DFT results

At the r2SCAN level, an O atom (bonded to 1 In, 1 Ga and 1 Zn; 2.65 Å from the defect) at interstitial H (charge -1; as H on metal; nearest metals Zn at 1.6 Å, Ga at 1.8 Å, In at 3.0 Å, In at 3.2 Å and Zn at 3.3 Å) in non-crystalline In–Ga–Zn oxide with [In]:[Ga]:[Zn] = 2:1:1 (remark: not checked against measurements; a learned potential made the glass; usually not the lowest form at this charge; without the cell's charged background, about 0.2 eV higher per unit of positive charge; with the core hole its sign may differ) shows an O 1s binding energy shift in the initial-state approximation, relative to the O mean in the pristine film of 0.12 eV and a ΔE_B(O 1s, initial state) with respect to the same site in the defect-free cell of -0.17 eV.

According to r2SCAN, an O atom (bonded to 4 Zn; 3.18 Å from the defect) at an O vacancy holding one H (charge +1; as H on metal; the missing O was bonded to 2 Ga and 1 Zn; nearest metals Zn at 1.9 Å, Ga at 1.9 Å, Ga at 1.9 Å, Ga at 3.2 Å and Ga at 3.4 Å) in non-crystalline In–Ga–Zn oxide with [In]:[Ga]:[Zn] = 1:1:4 (remark: not checked against measurements; a learned potential made the glass; without the cell's charged background, about 0.2 eV higher per unit of positive charge; with the core hole its sign may differ) has an O 1s binding energy shift in the initial-state approximation, relative to the O mean in the pristine film of 0.14 eV and a ΔE_B(O 1s, initial state) with respect to the same site in the defect-free cell of 0.14 eV.

At the r2SCAN level, an O atom (neighbours Ga at 1.86 Å (which has 4 O), Ga at 1.94 Å (6 O), Zn at 1.98 Å (4 O), In at 2.40 Å (6 O); 3.49 Å from the defect) at interstitial H (charge -1; as H on metal; nearest metals Zn at 1.7 Å, In at 2.0 Å, Ga at 2.5 Å, Zn at 3.0 Å and In at 3.1 Å) in non-crystalline In–Ga–Zn oxide with [In]:[Ga]:[Zn] = 4:2:3 (remark: not checked against measurements; a learned potential made the glass; usually not the lowest form at this charge; includes a lasting rearrangement of the glass; without the cell's charged background, about 0.2 eV higher per unit of positive charge; with the core hole its sign may differ) shows an O 1s binding energy shift in the initial-state approximation, relative to the O mean in the pristine film of 0.22 eV and a ΔE_B(O 1s, initial state) with respect to the same site in the defect-free cell of -0.49 eV.

At the r2SCAN level, an O atom (bonded to 2 In and 1 Ga; 2.67 Å from the defect) at interstitial H (charge +1; as a hydroxyl; nearest metals In at 2.6 Å, In at 2.7 Å, Zn at 2.7 Å, Zn at 2.8 Å and Zn at 3.0 Å) in non-crystalline In–Ga–Zn oxide with [In]:[Ga]:[Zn] = 2:1:2 (remark: not checked against measurements; a learned potential made the glass; without the cell's charged background, about 0.2 eV higher per unit of positive charge; with the core hole its sign may differ) shows an O 1s binding energy shift in the initial-state approximation, relative to the O mean in the pristine film of -0.46 eV and a ΔE_B(O 1s, initial state) with respect to the same site in the defect-free cell of 0.05 eV.

At the r2SCAN level, an O atom (bonded to 4 In; 3.10 Å from the defect) at an O vacancy holding two H (charge +2; as one H on metal and a hydroxyl; the missing O was bonded to 3 In; nearest metals In at 2.0 Å, In at 2.3 Å, In at 2.6 Å, In at 2.9 Å and In at 3.3 Å) in non-crystalline In–Ga–Zn oxide with [In]:[Ga]:[Zn] = 5:1:6 (remark: not checked against measurements; a learned potential made the glass; without the cell's charged background, about 0.2 eV higher per unit of positive charge; with the core hole its sign may differ) shows an O 1s binding energy shift in the initial-state approximation, relative to the O mean in the pristine film of 0.63 eV and a ΔE_B(O 1s, initial state) with respect to the same site in the defect-free cell of 0.20 eV.

According to r2SCAN, an O atom (bonded to 3 In and 1 Zn; 3.51 Å from the defect) at interstitial H (charge -1; as a hydroxyl; nearest metals In at 2.6 Å, Zn at 2.6 Å, Ga at 2.7 Å, In at 2.7 Å and In at 2.7 Å) in amorphous InGaZnO4 (remark: not checked against measurements; a learned potential made the glass; metals trap two of the electrons, and in HSE06 such forms are almost never as stable as charge +1; without the cell's charged background, about 0.2 eV higher per unit of positive charge; with the core hole its sign may differ) has an O 1s binding energy shift in the initial-state approximation, relative to the O mean in the pristine film of -0.56 eV and a ΔE_B(O 1s, initial state) with respect to the same site in the defect-free cell of -0.52 eV.

According to r2SCAN, an O atom (bonded to 2 In, 1 Ga and 1 Zn; to 2 In and 1 Ga without the defect; 2.00 Å from the defect) at interstitial H (charge -1; as a hydroxyl; nearest metals Ga at 2.4 Å, In at 2.4 Å, Zn at 2.6 Å, In at 2.8 Å and In at 3.1 Å) in non-crystalline In–Ga–Zn oxide with [In]:[Ga]:[Zn] = 10:1:1 (remark: not checked against measurements; a learned potential made the glass; metals trap two of the electrons, and in HSE06 such forms are almost never as stable as charge +1; includes a lasting rearrangement of the glass; without the cell's charged background, about 0.2 eV higher per unit of positive charge; with the core hole its sign may differ) has an O 1s binding energy shift in the initial-state approximation, relative to the O mean in the pristine film of 0.32 eV and a ΔE_B(O 1s, initial state) with respect to the same site in the defect-free cell of 0.21 eV.

At the r2SCAN level, an O atom (bonded to 2 In and 1 Ga; to 3 In and 1 Ga without the defect; 2.42 Å from the defect) at an O vacancy holding one H (charge +1; as H on metal; the missing O was bonded to 4 In; nearest metals In at 2.1 Å, In at 2.2 Å, In at 2.3 Å, In at 3.0 Å and Ga at 3.3 Å) in amorphous In-Ga oxide (In:Ga = 3:1) (remark: not checked against measurements; a learned potential made the glass; without the cell's charged background, about 0.2 eV higher per unit of positive charge; with the core hole its sign may differ) shows an O 1s binding energy shift in the initial-state approximation, relative to the O mean in the pristine film of -0.21 eV and a ΔE_B(O 1s, initial state) with respect to the same site in the defect-free cell of 0.07 eV.

According to r2SCAN, an O atom (bonded to 1 In and 3 Zn; 3.89 Å from the defect) at an O vacancy holding one H (charge +1; as H on metal; the missing O was bonded to 1 In and 3 Zn; nearest metals Zn at 1.7 Å, In at 2.1 Å, Zn at 2.2 Å, Zn at 2.5 Å and Zn at 3.1 Å) in amorphous indium zinc oxide with an atomic In:Zn ratio of 1:3 (remark: not checked against measurements; a learned potential made the glass; without the cell's charged background, about 0.2 eV higher per unit of positive charge; with the core hole its sign may differ) has an O 1s binding energy shift in the initial-state approximation, relative to the O mean in the pristine film of 0.15 eV and a ΔE_B(O 1s, initial state) with respect to the same site in the defect-free cell of 0.01 eV.

At the r2SCAN level, an O atom (bonded to 2 Ga and 1 Zn; 2.50 Å from the defect) at interstitial H (charge -1; as H on metal; nearest metals Ga at 1.6 Å, Zn at 1.8 Å, Ga at 3.0 Å, Ga at 3.3 Å and Zn at 3.4 Å) in non-crystalline In–Ga–Zn oxide with [In]:[Ga]:[Zn] = 1:3:2 (remark: not checked against measurements; a learned potential made the glass; usually not the lowest form at this charge; without the cell's charged background, about 0.2 eV higher per unit of positive charge; with the core hole its sign may differ) shows an O 1s binding energy shift in the initial-state approximation, relative to the O mean in the pristine film of -0.35 eV and a ΔE_B(O 1s, initial state) with respect to the same site in the defect-free cell of -0.41 eV.

At the r2SCAN level, an O atom (bonded to 1 In, 1 Ga and 1 Zn; 3.66 Å from the defect) at interstitial H (charge +1; as a hydroxyl; nearest metals Zn at 2.4 Å, Ga at 2.4 Å, In at 2.4 Å, Ga at 2.8 Å and In at 2.8 Å) in non-crystalline In–Ga–Zn oxide with [In]:[Ga]:[Zn] = 1:2:1 (remark: not checked against measurements; a learned potential made the glass; without the cell's charged background, about 0.2 eV higher per unit of positive charge; with the core hole its sign may differ) shows an O 1s binding energy shift in the initial-state approximation, relative to the O mean in the pristine film of -0.74 eV and a ΔE_B(O 1s, initial state) with respect to the same site in the defect-free cell of 0.07 eV.

According to r2SCAN, an O atom (bonded to 1 In and 3 Zn; 3.09 Å from the defect) at an O vacancy holding two H (charge +2; as one H on metal and a hydroxyl; the missing O was bonded to 2 In and 2 Zn; nearest metals In at 2.0 Å, Zn at 2.5 Å, In at 2.8 Å, Zn at 3.1 Å and Zn at 3.5 Å) in non-crystalline In–Ga–Zn oxide with [In]:[Ga]:[Zn] = 1:1:2 (remark: not checked against measurements; a learned potential made the glass; without the cell's charged background, about 0.2 eV higher per unit of positive charge; with the core hole its sign may differ) has an O 1s binding energy shift in the initial-state approximation, relative to the O mean in the pristine film of 0.51 eV and a ΔE_B(O 1s, initial state) with respect to the same site in the defect-free cell of 0.49 eV.

According to r2SCAN, an O atom (bonded to 1 Ga and 3 Zn; 3.52 Å from the defect) at an O vacancy holding one H (charge +1; as H on metal; the missing O was bonded to 1 Ga and 2 Zn; nearest metals Ga at 1.9 Å, Zn at 2.0 Å, Zn at 2.6 Å, Zn at 2.8 Å and Zn at 2.9 Å) in amorphous gallium zinc oxide with an atomic Ga:Zn ratio of 1:5 (remark: not checked against measurements; a learned potential made the glass; includes a lasting rearrangement of the glass; without the cell's charged background, about 0.2 eV higher per unit of positive charge; with the core hole its sign may differ) has an O 1s binding energy shift in the initial-state approximation, relative to the O mean in the pristine film of 0.82 eV and a ΔE_B(O 1s, initial state) with respect to the same site in the defect-free cell of 0.28 eV.

According to r2SCAN, an O atom (bonded to 3 In and 1 Ga; 2.84 Å from the defect) at interstitial H (charge -1; as a hydroxyl; nearest metals Zn at 2.3 Å, Zn at 2.5 Å, In at 2.5 Å, In at 2.8 Å and Ga at 3.0 Å) in non-crystalline In–Ga–Zn oxide with [In]:[Ga]:[Zn] = 3:1:1 (remark: not checked against measurements; a learned potential made the glass; metals trap two of the electrons, and in HSE06 such forms are almost never as stable as charge +1; includes a lasting rearrangement of the glass; without the cell's charged background, about 0.2 eV higher per unit of positive charge; with the core hole its sign may differ) has an O 1s binding energy shift in the initial-state approximation, relative to the O mean in the pristine film of 0.95 eV and a ΔE_B(O 1s, initial state) with respect to the same site in the defect-free cell of 0.09 eV.

At the r2SCAN level, an O atom (bonded to 2 In and 2 Zn; 3.02 Å from the defect) at an O vacancy holding two H (charge 0; as two H on metals; the missing O was bonded to 3 In; nearest metals In at 2.0 Å, In at 2.3 Å, In at 2.8 Å, Zn at 3.5 Å and Zn at 3.6 Å) in amorphous indium zinc oxide with an atomic In:Zn ratio of 1:5 (remark: not checked against measurements; a learned potential made the glass; with the core hole its sign may differ) shows an O 1s binding energy shift in the initial-state approximation, relative to the O mean in the pristine film of 0.09 eV and a ΔE_B(O 1s, initial state) with respect to the same site in the defect-free cell of 0.06 eV.

At the r2SCAN level, an O atom (bonded to 3 Ga; to 4 Ga without the defect; 1.92 Å from the defect) at an O vacancy (charge 0; the missing O was bonded to 3 Ga; nearest metals Ga at 1.2 Å, Ga at 1.9 Å, Ga at 2.5 Å, Ga at 3.3 Å and Ga at 3.4 Å) in amorphous Ga2O3 (remark: not checked against measurements; a learned potential made the glass; includes a lasting rearrangement of the glass; with the core hole its sign may differ) shows an O 1s binding energy shift in the initial-state approximation, relative to the O mean in the pristine film of 0.63 eV and a ΔE_B(O 1s, initial state) with respect to the same site in the defect-free cell of 0.54 eV.